[LAK with a full core hole on r2SCAN geometries] amorphous InZnO_x (In/Zn = 5/1), O atom (neighbours In at 2.07 Å (which has 5 O), In at 2.10 Å (6 O), In at 2.17 Å (6 O), In at 2.38 Å (6 O)), defect-free, quenched sample 4, 1 eV broadening, energy scale calibrated to ZnO's measured peak (remark: such values missed their lab check; a learned potential made the glass): O K-edge absorption threshold (taken at a cross-section of 0.25 Mb) = 531.58 eV, spectral centroid E_c of the oxygen K-edge absorption in the range 528 to 548 eV = 538.48 eV, O K-edge NEXAFS peak position (1st of 3) = 533.2 eV, energy of the 2nd of 3 maxima in the oxygen K-edge X-ray absorption spectrum = 535.7 eV, photon energy at the 3rd of 3 O K-edge absorption maxima = 539.5 eV
[r2SCAN with half a core hole] reduced-density amorphous InGaZnO4 (ρ = 5.24 g cm⁻³), O atom (neighbours Zn at 1.90 Å (which has 4 O), Ga at 1.92 Å (4 O), Zn at 2.02 Å (4 O), Zn at 2.04 Å (4 O)), defect-free, quenched sample 7, 1 eV broadening, energy scale calibrated to ZnO's measured peak (remark: such values missed their lab check; a learned potential made the glass): O K-edge absorption threshold (taken at a cross-section of 0.25 Mb) = 532.81 eV, spectral centroid E_c of the oxygen K-edge absorption in the range 528 to 548 eV = 539.12 eV, O K-edge absorption peak energy (single peak) = 537.3 eV
[LAK with a full core hole on r2SCAN geometries] amorphous InGaO_x (In/Ga = 1/2), O atom (neighbours Ga at 1.84 Å (which has 4 O), Ga at 1.87 Å (5 O), Ga at 1.91 Å (4 O)), defect-free, quenched sample 8, 1 eV broadening, energy scale calibrated to ZnO's measured peak (remark: such values missed their lab check; a learned potential made the glass): O K-edge absorption threshold (taken at a cross-section of 0.25 Mb) = 533.43 eV, spectral centroid E_c of the oxygen K-edge absorption in the range 528 to 548 eV = 538.89 eV, O K-edge absorption peak energy (single peak) = 535.8 eV
[LAK with a full core hole on r2SCAN geometries] amorphous In-Ga-Zn oxide (In:Ga:Zn = 2:3:1), O atom (neighbours Ga at 1.92 Å (which has 4 O), Ga at 1.99 Å (5 O), In at 2.29 Å (5 O), In at 2.49 Å (5 O); 2.53 Å from the defect) at an O vacancy (charge +2; the missing O was bonded to 2 In and 2 Ga; nearest metals Ga at 2.1 Å, In at 2.3 Å, Ga at 2.4 Å, In at 2.7 Å and Ga at 3.3 Å), 1 eV broadening, energy scale calibrated to ZnO's measured peak (remark: such values missed their lab check; a learned potential made the glass): O K-edge absorption threshold (taken at a cross-section of 0.25 Mb) = 532.27 eV, spectral centroid E_c of the oxygen K-edge absorption in the range 528 to 548 eV = 538.25 eV, O K-edge NEXAFS peak position (1st of 2) = 533.8 eV, energy of the 2nd of 2 maxima in the oxygen K-edge X-ray absorption spectrum = 540.0 eV